Simulation summary

LDA run on NbWS₂Te₂ (P-6m2, #187), Teᵢ[0], 24-atom supercell, elemental reference states (remark: doubtful: it includes the strain energy of another functional's geometry) finished: energy of formation = 2.35 eV
PBEsol+D3 run on gallium(III) antimonide (P3m1, #156), V_Ga[0], 36-atom supercell, Sb-rich conditions (remark: doubtful: it includes the strain energy of another functional's geometry) finished: energy of formation = 1.76 eV
GGA-PBEsol run on TaNbCN (P3m1, #156), V_Nb[0], 36-atom supercell, elemental reference states finished: energy of formation = 4.60 eV
PET-OMAD-S (machine-learned potential) run on ordered Hf₀.₅Ti₀.₅B₂ (P6/mmm, #191), V_B[0], 24-atom supercell, elemental reference states finished: energy of formation = 2.93 eV
PET-OMat-S+D3(BJ) (machine-learned potential) run on ordered In₀.₅Ga₀.₅S (P-6m2, #187), V_Ga[0], 32-atom supercell, elemental reference states finished: energy of formation = 2.89 eV
GGA-PBE run on CoPtNi (P3m1, #156), Ni_Co[0], 27-atom supercell, elemental reference states finished: energy of formation = -0.06 eV
GGA-PBEsol run on ordered Ta₀.₂₅Nb₀.₇₅N (P-6m2, #187), V_N[0] (next to 4 Nb and 2 Ta), 24-atom supercell, elemental reference states finished: energy of formation = 4.85 eV
MACE-MPA-0 (machine-learned potential) run on Zn3SeTe2 (I-4m2), neutral Te vacancy, 30-atom cell, from the pure elements finished: energy of formation = 2.96 eV
r²SCAN run on ordered W₀.₇₅Mo₀.₂₅S₂ (Pmm2, #25), V_S[0] (site 1 of 4), 24-atom supercell, elemental reference states (remark: doubtful: it includes the strain energy of another functional's geometry) finished: energy of formation = 3.09 eV
GGA-PBE run on LiYGa₄ (P-6m2, #187), Y_Ga[0] (7-fold site), 36-atom supercell, elemental reference states finished: energy of formation = 1.63 eV
LDA run on lead(IV) fluoride (I4/mmm, #139), V_F[0] (1-fold site), 25-atom supercell, Pb-rich conditions (remark: doubtful: it includes the strain energy of another functional's geometry) finished: energy of formation = -0.58 eV
GGA-PBE run on In₃GaAl₂N₆ (P3m1, #156), V_N[0] (next to 1 Ga and 3 In), 36-atom supercell, elemental reference states finished: energy of formation = 1.21 eV
GGA-PBE run on B5N2P2As (Cm), neutral B vacancy (site 2 of 5), 40-atom cell, from the pure elements finished: energy of formation = 1.06 eV
MACE-MPA-0 (machine-learned potential) run on HfSnGe₂Si₂N₈ (P1, #1), V_Si[0] (site 2 of 2), 28-atom supercell, elemental reference states finished: energy of formation = 7.89 eV
optB88-vdW run on SnPtS₂Se₂ (Pm, #6), Pt_Se[0] (next to 2 Pt and 1 Sn), 24-atom supercell, elemental reference states (remark: doubtful: it includes the strain energy of another functional's geometry) finished: energy of formation = 1.22 eV
MS2 run on Ga2Te5 (I4/m), neutral H interstitial, 28-atom cell, Te-rich (remark: doubtful: it includes the strain energy of another functional's geometry) finished: energy of formation = 1.31 eV
PET-OMat-S (machine-learned potential) run on GeSb2Se2Te2 (R3m), neutral Sb vacancy (next to 6 Se), 28-atom cell, from the pure elements (remark: doubtful: it includes the strain energy of another functional's geometry) finished: energy of formation = 0.58 eV
GGA-PBEsol run on alpha-ditantalum carbide, V_C[0], 27-atom supercell at -1.5% equibiaxial strain parallel to (0001), C-rich growth conditions finished: energy of formation = 2.96 eV
r²SCAN run on In₂ScGaO₆ (R3, #146), Inᵢ[0], 40-atom supercell, elemental reference states (remark: doubtful: it includes the strain energy of another functional's geometry) finished: energy of formation = 6.81 eV
GGA-PBEsol run on AlBN₂ (P3m1, #156), V_N[0] (next to 1 B), 36-atom supercell, elemental reference states (remark: doubtful) finished: energy of formation = 4.60 eV
PET-OMAD-S (machine-learned potential) run on ordered Ta₀.₅Nb₀.₅N (Amm2, #38), V_N[0], in-plane strain: +3% biaxial, plane: (11-20), cell size: 32 atoms, μi = μi(pure element) finished: energy of formation = 2.57 eV
SevenNet-0 (machine-learned potential) run on Sc2InAlO6 (R3), neutral O interstitial, 40-atom cell, from the pure elements finished: energy of formation = 1.94 eV
PBE+D3(BJ) run on ordered W₀.₅Mo₀.₅SSe (P-6m2, #187), Seᵢ[0], 24-atom supercell, elemental reference states finished: energy of formation = 3.73 eV
GGA-PBEsol run on PtZnGa₂Al₂ (R3m, #160), V_Ga[0] (4-fold site), 24-atom supercell, elemental reference states finished: energy of formation = 1.24 eV
PET-OMat-S (machine-learned potential) run on Ge7Si3 (R3m), neutral Si vacancy (site 1 of 3), 30-atom cell, Ge-rich finished: energy of formation = 2.76 eV
GGA-PBE run on Nb3Mo5N8 (Pmm2), neutral N vacancy (site 1 of 4), 32-atom cell, from the pure elements finished: energy of formation = 1.95 eV
PET-OMat-S (machine-learned potential) run on rock-salt rubidium hydride (Fm-3m, #225), Cuᵢ[0], 32-atom supercell, H-rich conditions finished: energy of formation = 1.33 eV
r²SCAN run on InCuGa₂O₄ (P-6m2, #187), In_Cu[0], 32-atom supercell, elemental reference states (remark: doubtful: it includes the strain energy of another functional's geometry) finished: energy of formation = 1.08 eV
PET-OMat-S (machine-learned potential) run on HfMoN₂ (P3m1, #156), V_Hf[0], 36-atom supercell, elemental reference states finished: energy of formation = -0.03 eV
GGA-PBEsol run on R8 elemental silicon, V_Si[0] (site 1 of 2), 32-atom supercell, elemental reference states finished: energy of formation = 2.51 eV
SevenNet-l3i5 (machine-learned potential) run on CoNiSi4 (R-3m), neutral Si vacancy (4-fold site), 24-atom cell, from the pure elements finished: energy of formation = 1.16 eV
r²SCAN run on GdRuPdSi2 (I-4m2), neutral Si-on-Pd antisite, 25-atom cell, from the pure elements (remark: doubtful: it includes the strain energy of another functional's geometry) finished: energy of formation = 2.06 eV